## Pb2ZrTiO6 (R3m), Ag on Zr's site
HSE06 results
shortest Ag–O bond length, q = +3: 1.97 Å
Ag displacement from the ideal lattice site, charge state +3: 0.32 Å
shortest Ag–O bond length, q = -1: 1.96 Å
Ag displacement from the ideal lattice site, charge state -1: 0.19 Å
shortest Ag–O bond length, q = -2: 2.10 Å
Ag displacement from the ideal lattice site, charge state -2: 0.11 Å

## alpha-gallium sesquioxide, interstitial silver atom
DD-RSH-CAM results
shortest Ag–O bond length, q = +4: 1.93 Å
shortest Ag–O bond length, q = +3: 2.03 Å
shortest Ag–O bond length, q = +2: 2.09 Å
shortest Ag–O bond length, q = +1: 2.19 Å

## rhombohedral lanthanum aluminium oxide, silver atom occupying an aluminum lattice site
DD-RSH-CAM results
shortest Ag–O bond length, q = +2: 1.93 Å
Ag displacement from the ideal lattice site, charge state +2: 0.00 Å
shortest Ag–O bond length, q = +1: 1.94 Å
Ag displacement from the ideal lattice site, charge state +1: 0.00 Å
shortest Ag–O bond length, q = 0: 2.05 Å
Ag displacement from the ideal lattice site, charge state 0: 0.00 Å